DFT results

When N vacancy close to the Si(111)/Si3N4 interface (4.5 Å deep in the a-Si3N4 layer measured from interface 1, bonded to 3 Si) is calculated with HSE06 (remark: one site in one model; one charge is only metastable; this method missed its lab check), the 0/-1 trap level above the silicon valence band edge is -0.43 eV, the CTL (0/-1) depth below the Si CBM is 1.55 eV, the ε(0/-1) − E_VBM, a-Si3N4 is 1.04 eV and the trap depth below the conduction band of amorphous Si3N4, 0/-1 transition is 3.40 eV.
We ran HISS on an N vacancy near the interface of Si2N2O on Si(001) (0.4 Å into the amorphous Si2N2O from interface 1, at a site bonded to 3 Si) (remark: one site in one model; a metastable level in HSE06; the same calculation in HSE06 missed its lab check) and found that its 0/-1 trap level above the silicon valence band edge is 1.31 eV.
We ran HSE06 on Al_Si near the SiO2/Si(001) interface (located in Si, interface 1 at a distance of 3.6 Å) (remark: one site in one model; one charge is only metastable; this method missed its lab check) and found that its +1/0 trap level above the silicon valence band edge is -0.15 eV.
We ran HSE06 on O interstitial near the interfaces of HfO2 on SiO2 on Si(110) (1.1 Å into the amorphous HfO2 from interface 3, the second interface of SiO2 with HfO2, bonded to 3 Hf + 1 O at charge 0, bonded to 2 Hf at charge -2) (remark: one site in one model; one charge is only metastable; its depth differs with its charge; this method missed its lab check) and found that its 0/-2 trap level above the silicon valence band edge is -0.58 eV, its CTL (0/-2) depth below the Si CBM is 1.70 eV, its ε(0/-2) − E_VBM, a-HfO2 is 2.04 eV, its trap depth below the conduction band of amorphous HfO2, 0/-2 transition is 3.51 eV, its ε(0/-2) − E_VBM, a-SiO2 is 2.66 eV and its trap depth below the conduction band of amorphous SiO2, 0/-2 transition is 4.81 eV.